Computed values

formula  symmetry  case  experiment  theory  result
Na3Ga3SiSe8  P422  -  -  DFT-HSE06  theoretical least direct gap 2.73 eV
CaAlCrO₄  P2₁/m  -  -  DFT-r2SCAN  shear modulus 91 GPa; Young's modulus 231 GPa
Mo₃NiPt₂  P2₁/m  (001) slab  -  DFT-r2SCAN  adsorption energy of F by r2SCAN -0.96 eV
normal spinel Mg₂SnO₄  Fd3̄m  -  -  G0W0 from r2SCAN (with r2SCAN's spin-orbit coupling added)  theoretical least direct gap by G0W0 with spin-orbit coupling 4.76 eV; theoretical excess of the least direct gap over the band gap by G0W0 with spin-orbit coupling 0.00 eV
LiTlCd2Te4  I-42m  -  -  an optimally tuned hybrid (PBE-based, with a spin-orbit correction)  theoretical excess of the least direct gap over the band gap, by the optimally tuned hybrid 0.00 eV
AgTeO₃  P2₁/m  -  -  DFT-r2SCAN  density 6.81 g/cm³; energy above competing phases -7 meV/atom; cohesive energy 3.53 eV/atom
Ho₂Zn₆Si₃  P6̄2m  -  -  DFT-r2SCAN  volume 17.0 Å³/atom
AlBN₂  Pna2₁  neutral vacancy on the N sublattice  -  DFT-r2SCAN  change of the net moment by a vacancy 1 μB
BiSc3S6  P21/m  -  -  DFT-r2SCAN  volume 21.0 Å³/atom
Sr₃Pt₂Sb₂I  R3̄m  -  -  r2SCAN+rVV10  shear modulus 24 GPa; Young's modulus 62 GPa
AlHfO₃F  Pc  -  -  DFT-r2SCAN  shear modulus 77 GPa; Young's modulus 199 GPa
Ti4Os5Ge  P21/m  (100) surface  -  DFT-r2SCAN  work function 3.39 eV
Ti2SnO6  P42/mnm  O vacancy  -  r2SCAN, against HSE06's band edges  O vacancy's donor level below the conduction-band bottom 0.78 eV; defect's deepest level, from the nearer band edge 0.78 eV
TlBiS2  Fd-3m  (100) surface  -  the study of adsorption in HSE06+D4 (starting from r2SCAN's structures)  adsorption energy of O by HSE06+D4 1.96 eV; adsorption energy of S by HSE06+D4 0.64 eV; adsorption energy of O less that of S by HSE06+D4 1.32 eV
CoNi₃Si₄  Pm  (011) slab  -  DFT-r2SCAN  adsorption energy of whole H2O in r2SCAN -0.62 eV
Ba₂Sr₂CuAsS₃  P6₃/mmc  -  -  DFT-r2SCAN  formation energy -1.92 eV/atom
rhombohedral DyOF  -  -  -  DFT-r2SCAN  bulk modulus 154 GPa
KAl11O16(OH)2  R-3m  -  -  DFT-r2SCAN  formation energy -3.03 eV/atom
Ag₂CdSiO₄  Pc  -  -  DFT-r2SCAN  magnetic moment 0.00 μB/atom
BaNb16V9Cr12Si8  P-6m2  -  -  DFT-r2SCAN  surface energy of the lowest termination of the easiest face 0.11 J/m²; work function of the lowest termination of the easiest face 2.20 eV
Cu₃Al₂  Cmcm  (001) slab  -  DFT-r2SCAN  work function 4.72 eV
RbFeSe₂  C2/c  -  -  r2SCAN+rVV10  density 4.29 g/cm³; energy above competing phases -51 meV/atom; cohesive energy 3.72 eV/atom
hcp Ni  P63/mmc  -  Ni (fcc, Fm-3m): density 8.9 g/cm³ (298 K), cohesive energy 4.44 eV per atom  DFT-r2SCAN  density 9.24 g/cm³; energy above competing phases 47 meV/atom; cohesive energy 4.61 eV/atom; states at Fermi level 1.53 per eV per atom
TaW₂Co₂NiB₃  Pnma  (001) slab, nonmagnetic calculation  -  DFT-r2SCAN  work function 4.64 eV